[r2SCAN on r2SCAN+rVV10 geometries] bare cubic TaN(100), distorted, surface Ta atom (bonded to 5 N, and to Cl of the adsorbate; 0.6 Å below the adsorbate-free surface's top heavy atom; one of 3 alike) beside reacted InCl3 (split into Cl2In (on Ta) and Cl (on Ta)), coverage 0.65 per nm² (remark: the thin slab distorts; the surface is metastable, as it has a lower form; other products may be lower): Bader charge of Ta (ground state) = 1.97 e, Bader charge of Ta (with the core hole, counting its charge) = 1.46 e, range of the initial-state Ta 4f7/2 shifts over the like atoms (highest less lowest) = 0.12 eV
[r2SCAN+rVV10] antipolar orthorhombic Pbca ZrO2 with a magnesium cation fraction of 6.25% and a compensating oxygen-vacancy concentration of 3.12% of O sites, clamped to the polar phase's (001) plane at 0% biaxial strain, in its own lowest orientation, one quasi-random Zr30Mg2O62 cell (remark: not checked against measurements; the polar phase is strongly distorted): energy relative to the polar Pca21 film = -7.7 meV per formula unit
[ωB97X-D3(BJ)] prereaction complex for gas-phase formation of Ga(CH3S)F2 and HF from GaF3 and CH3SH by protonolysis, singlet: Ga-F distance (bond that the reaction breaks) = 1.77 Å, Ga-F Mayer bond order (bond that the reaction breaks) = 0.94, H-S distance (bond that the reaction breaks) = 1.34 Å, H-S Mayer bond order (bond that the reaction breaks) = 0.95, Ga-S distance (bond that the reaction forms) = 2.41 Å, Ga-S Mayer bond order (bond that the reaction forms) = 0.54
[r²SCAN] Ce-doped polar orthorhombic HfO2 (Pca2₁) with Ce on 6.25% of cation sites, clamped to the polar phase's (001) plane at +1% biaxial strain, in its own lowest orientation, one quasi-random Hf30Ce2O64 cell (remark: not checked against measurements): shortest edge of the pseudocubic cell = 5.034 Å, middle edge of the pseudocubic cell = 5.109 Å, longest edge of the pseudocubic cell = 5.321 Å
[harmonic transition-state theory on optB88-vdW//rev-vdW-DF2] the reaction MoH2Cp2* + H* → MoH2(Cp)* + CpH* on Mo/N-terminated β-Mo2N(001) (remark: the same calculation in rev-vdW-DF2 missed its lab check on barriers; an adsorbate's ring lies on the surface, and has nearly left its metal; the saddle is only one stage's, and another may be higher; DFT didn't follow the whole path): log10 of the forward rate constant in s⁻¹ (200 °C, per site at unit coverages) = -2.8, log10 of the forward rate constant in s⁻¹ (300 °C, per site at unit coverages) = 0.0, log10 of the forward rate constant in s⁻¹ (400 °C, per site at unit coverages) = 2.0
[r2SCAN with HSE06 band edges] inverse spinel zinc orthostannate (P4_122), arsenic replacing tin, with the pure elements as reservoirs (remark: not checked against measurements): formation energy with Fermi level in mid gap = 0.91 eV, most stable charge with Fermi level in mid gap = 1 e
[PBE0-D3(BJ)/SMD//B3LYP-D4] aqueous cleavage of the Si-O bond of Si(OH)3-OAs(OH)2 (a cluster model of arsenic-doped oxide) by H3PO4 with H3O⁺, 3 further explicit waters, etchant at 1 mol/L, its parts already together, associative path (remark: this method missed its lab check; the change with temperature is unreliable): log10 of the Eyring rate per bond in s⁻¹ (80 °C, 1 mol/L of preassociated etchant) = 3.3, log10 of the Eyring rate per bond in s⁻¹ (160 °C, 1 mol/L of preassociated etchant) = 3.0
[r2SCAN+rVV10] α-cristobalite SiO2(101) with 4.9 single silanols per nm², C atom (in C7H17HfN2O2; bonded to 3 H and C; one of 2 alike) of the adsorbed product of the step O-Hf(NEtMe)3* + HCOOH → O-Hf(NEtMe)2(O2CH)* + HNEtMe (earlier: Hf(NEtMe)4 binds at O-H and loses NEtMe as HNEtMe), coverage 0.61 per nm² (remark: the product may have lower forms): bond length C-H = 1.09 Å, bond length C-C = 1.52 Å, height above the adsorbate-free surface's top heavy atom = 1.5 Å
[r2SCAN+rVV10//rev-vdW-DF2] the reaction Si2H6* → SiH3SiH2* + H* on Si-terminated Mo3Si(110) precovered with 7.4 Br per nm², 1.35 nm² cell (remark: the same calculation in rev-vdW-DF2 missed its lab check on clean surfaces' barriers; the layer rearranges into a higher form than its reference, and a lower one may exist): activation barrier from the adsorbed reactant = 0.89 eV, energy of the transition state relative to the gas-phase reactant = 0.57 eV
[r2SCAN ΔSCF] amorphous In-Ga mixed oxide with a molar In-to-Ga ratio of 1:2, In atom (neighbours O at 2.10, 2.19, 2.20, 2.26 and 2.30 Å; H at 1.80 Å; nearest metal Ga at 3.03 Å; 1.8 Å from the defect) at an O vacancy with one H 2.3 Å away (charge -1; as H on metal; the missing O was bonded to 1 In and 3 Ga; the metals nearest to the vacant site are Ga at 1.6 Å, Ga at 1.7 Å, Ga at 2.3 Å, In at 2.7 Å and Ga at 3.3 Å) (remark: not checked against measurements; a learned potential made the glass; metals trap two of the electrons, and in HSE06 such forms are almost never as stable as charge +1; without the cell's charged background, about 0.2 eV higher per unit of positive charge): core-level In 3d binding-energy shift (relative to its element's mean in the defect-free film) = -0.43 eV
[ωB97M-V/SMD//B3LYP-D4] aqueous oxidation of the Si-Sb bond of Si(OH)3-SbH2 (a cluster model of antimony-doped silicon) by HO2⁻, 3 further explicit waters, etchant at 1 mol/L, multistep oxidation (remark: this method missed its lab check): Gibbs energy barrier at 25 °C (largest rise from the reactants or any minimum reached first) = 36.2 kJ/mol, log10 of the Eyring rate per bond in s⁻¹ (25 °C, 1 mol/L of etchant) = 6.4, log10 of the second-order Eyring rate constant per bond in L mol⁻¹ s⁻¹ (25 °C, dilute limit) = 9.1
[r2SCAN+rVV10] antipolar orthorhombic (Pbca) HfO2 co-doped with 6.25 cat.% Ba and 12.5 cat.% Ta, stress-free, one quasi-random Hf26Ta4Ba2O64 cell (remark: not checked against measurements): calculated band gap (counting any defect levels) = 3.30 eV
[PBE0-D3(BJ)//ωB97X-D3(BJ)] gas-phase oxidative addition Ir(EtCp)(CO) + NH3 → IrH(EtCp)(NH2)(CO) (remark: the same calculation in ωB97M-V missed its lab check on transition metals' reaction enthalpies; strong spin-orbit coupling is left out): reaction enthalpy at 298 K = -139.9 kJ/mol
[TASK] an O vacancy with added N near the interface of monoclinic HfO2(001) on amorphous SiO2, 0.5 Å into the monoclinic HfO2 from interface 2 (remark: one site in one model; shallow levels aren't counted): stable charge with the Fermi level at the VBM of monoclinic HfO2 = 2 e, stable charge with the Fermi level at the CBM of monoclinic HfO2 = -1 e
[r2SCAN+rVV10] a 5-atom Re cluster on monolayer 1T-HfS2, lowest heaped or upright form: shortest Re-Re distance within the cluster = 2.38 Å, shortest distance to a surface S atom = 2.22 Å, net Bader charge on the cluster = 1.24 e, net Hirshfeld spin moment on the cluster = 2.6 μB, adhesion energy against the free cluster frozen in this shape (positive if bound) = 9.27 eV
[rev-vdW-DF2] CHCHCH/Ni2Al3(10-11) (Al-terminated) (remark: this method missed its lab check): formation energy (against CH4(g) and H2(g)) = 2.36 eV
[HSE06 on r2SCAN geometries] amorphous Ga-Zn mixed oxide with a molar Ga-to-Zn ratio of 5:1, Ga atom (bonded to 4 O; 3.28 Å from the defect) at interstitial H (charge -1; as H on metal; nearest metals Ga at 1.6 Å, Ga at 1.6 Å, Ga at 2.9 Å, Ga at 3.0 Å and Ga at 3.3 Å) (remark: such values missed their lab check; a learned potential made the glass; usually not the lowest form at this charge): quadrupole coupling C_Q of ⁷¹Ga = 9.8 MHz
[HSE] 2H-aluminum nitride, defect pair of titanium replacing aluminum and scandium replacing aluminum, charge 0, spin 1/2, about Cs symmetry, nucleus: Ti with 4 N at 1.96 to 2.04 Å, part of the defect and with the most spin (remark: transition-metal guests' couplings missed their lab check; much of the isotropic part may be the PAW potential's error; the orbital term is left out, and may be large): principal ⁴⁷Ti hyperfine value (smallest in size) = 9.20 MHz, principal ⁴⁷Ti hyperfine value (middle in size) = 35.2 MHz, principal ⁴⁷Ti hyperfine value (largest in size) = 62.1 MHz, core-polarization part of the isotropic ⁴⁷Ti hyperfine coupling = 53.0 MHz
[HSE06 on r2SCAN geometries] amorphous In-Ga mixed oxide with a molar In-to-Ga ratio of 1:5, O atom (bonded to 3 Ga; 3.77 Å from the defect) at an O vacancy holding two H (charge +2; as one H on metal and a hydroxyl; the missing O was bonded to 3 Ga; nearest metals Ga at 1.9 Å, Ga at 1.9 Å, Ga at 3.1 Å, Ga at 3.8 Å and Ga at 3.9 Å) (remark: such values missed their lab check; a learned potential made the glass): quadrupole coupling C_Q of ¹⁷O = 4.47 MHz
[RPBE-D3//r2SCAN+rVV10] adsorption structure of Cl2 on bare, non-hydroxylated m-HfO2(001), coverage 0.95 per nm², intact (remark: not checked against measurements; partly dissociated, with a bond stretched by over 18%; the surface is metastable, as it has a lower form; at best metastable, as a reacted form is lower in r2SCAN+rVV10; a bond of the surface opens): adsorption energy (negative if bound) = -0.57 eV
[PBEsol (partly with r2SCAN force constants) + T-matrix and Boltzmann transport] indium gallium zinc oxide (ZnInGaO4) (R3m), iron replacing gallium, ordered model, charge +1, 4 unpaired electrons, no free-carrier scattering, 1e20 defects/cm³ (remark: the same calculation in r2SCAN missed its lab check on dopants that give free carriers; leaves out scattering by the defect's spin or reorientation; the change in the bonds probably reaches beyond the atoms calculated; the real, disordered material conducts heat much less well): mean phonon-defect scattering rate from the mass change alone (1.5 THz) = 0.023 ns⁻¹
[r²SCAN] SiO2 on strained Si0.5Ge0.5(001), lattice-matched in-plane to Si, Si dangling bond (backed by two Si and one Ge, a centre of the Pb family) near the interface, 0.9 Å into the Si0.5Ge0.5 from interface 1, total charge 0, reaction: Si• + HCl → Si-Cl + H (remark: one path at one site in one model; a route with other bond changes is lower; the released atom ends up bonded, not free; the products have a lower arrangement; only H's modes are counted; not checked against measurements): zero-point correction to the forward barrier (with hydrogen) = -0.161 eV, zero-point correction to the forward barrier (with deuterium) = -0.114 eV, zero-point correction to the reverse barrier (with hydrogen) = -0.148 eV, zero-point correction to the reverse barrier (with deuterium) = -0.105 eV, zero-point correction to the reaction energy (with hydrogen) = -0.013 eV, zero-point correction to the reaction energy (with deuterium) = -0.009 eV
[HSE] wurtzite GaN (P63mc), K on Ga's site, charge -1, spin 1/2, about Cs symmetry, nucleus: Ga with 4 N at 1.93 to 1.94 Å, 1.94 Å from the atom with the most spin, mean of 2 alike (remark: the isotropic part lacks core polarization): isotropic ⁶⁹Ga hyperfine coupling a = -88.9 MHz, axial ⁶⁹Ga hyperfine coupling b (A∥ = a + 2b) = -1.45 MHz
[r²SCAN] Zn-doped Si3Ge (P-4m2, 6.25% of Ge sites substituted, 7.5×10²⁰ cm⁻³), ordered alloy, periodic array of neutral dopants, at the undoped r2SCAN lattice, no spin-orbit coupling (remark: not checked against measurements): Fermi level below the valence band edge (undoped host with as many holes in rigid bands) = 0.430 eV, density of states at the Fermi level (undoped host with as many holes in rigid bands) = 5.9e+21 per eV per cm³